First-principles data

Q: What does transition-state theory on r²SCAN+rVV10 give for the reaction Ge2H6(g) + H* → GeH3* + GeH4(g) (exchange with a surface group; the molecule's Ge atom gives one of its own H atoms to the leaving group, and takes the surface's) at a surface Si atom on H-covered Si(001)-2×1, strained by +3.0% in its plane (2.51 nm² cell) (remark: not checked against measurements)?
A: The log10 of the reaction rate per free site in s⁻¹ from the gas at 1 Torr and 400 °C is -6.6, the log10 of the reaction rate per free site in s⁻¹ from the gas at 1 Torr and 600 °C is -4.3, the log10 of the reaction rate per free site in s⁻¹ from the gas at 1 Torr and 800 °C is -2.8, the log10 of the reaction rate per free site in s⁻¹ from the gas at 1 Torr and 1000 °C is -1.7, the log k (base 10, s⁻¹) referenced to the adsorbed state, T = 400 °C is 1.7 and the log k (base 10, s⁻¹) referenced to the adsorbed state, T = 600 °C is 4.5.

Q: What does transition-state theory on HSE06-D3(BJ)//r²SCAN+rVV10 give for the etch step F2(g) → F (on a further Ge) + F (on a further Si), with the surface's Ge-Si parted (the first reaction of F2 near the Si-Ge back bond of (*Ge)SiF3; once the site has reacted with 2 F2) on Si0.5Ge0.5(100)(2×1) with one F per dimer atom (at a site where one Ge atom starts bonded to Si at 2.36, Ge at 2.43, Ge at 2.44, Ge at 2.45 Å, 1.22 nm² cell) (remark: r2SCAN+rVV10 missed its lab check on barriers; another bond may react more easily; one random arrangement of the alloy; the saddle may be that of another motion)?
A: The log10 of the reaction rate per free site (s⁻¹) from the gas at 1 Torr and 25 °C is 1.5, the log10 of the reaction rate per free site (s⁻¹) from the gas at 1 Torr and 250 °C is 2.3 and the log10 of the reaction rate per free site (s⁻¹) from the gas at 1 Torr and 600 °C is 2.9.

Task: estimate the transition-state theory on rev-vdW-DF2//r²SCAN+rVV10 result for the reaction O-SiH3* + H2O2 → O-SiH2(OOH)* + H2 (co-reactant's ligand exchange; following O-H* + SiH3(NiPr2) → O-SiH3* + HNiPr2; the grafted Si is bonded to one O of the surface) on hydroxylated α-cristobalite SiO2(101) with 4.9 single silanols per nm² (cell cross-section 1.63 nm² parallel to the surface) (remark: r2SCAN+rVV10 missed its lab check on barriers; a lower path may exist).
Answer: log10 of the reaction rate per free site in s⁻¹ from the gas at 1 Torr and 100 °C -6.6, log10 of the reaction rate per free site in s⁻¹ from the gas at 1 Torr and 200 °C -5.3, log10 of the reaction rate per free site in s⁻¹ from the gas at 1 Torr and 300 °C -4.4, log10 of the reaction rate per free site in s⁻¹ from the gas at 1 Torr and 400 °C -3.8, log k (base 10, s⁻¹) referenced to the adsorbed state, T = 100 °C -3.5 and log k (base 10, s⁻¹) referenced to the adsorbed state, T = 200 °C -0.5

Q: What does transition-state theory on HSE06-D3(BJ)//r²SCAN+rVV10 give for the reaction NH3(g) + CH3* → NH2* + CH4(g) (exchange with a surface group; the molecule's H atom bonds to the surface group's C atom, and the rest of the molecule stays on the surface) at a surface Ga atom on H-terminated Al0.25Ga0.75N(0001) apart from the reaction site (0.75 ML H coverage, H on an adjacent Ga, 1.04 nm² surface cell) (remark: not checked against measurements; one random arrangement of the alloy)?
A: The log10 of the reaction rate per free site in s⁻¹ from the gas at 1 Torr and 700 °C is 4.1, the log10 of the reaction rate per free site in s⁻¹ from the gas at 1 Torr and 900 °C is 3.8, the log10 of the reaction rate per free site in s⁻¹ from the gas at 1 Torr and 1100 °C is 3.6, the log k (base 10, s⁻¹) referenced to the adsorbed state, T = 700 °C is 5.3, the log k (base 10, s⁻¹) referenced to the adsorbed state, T = 900 °C is 6.6 and the log k (base 10, s⁻¹) referenced to the adsorbed state, T = 1100 °C is 7.6.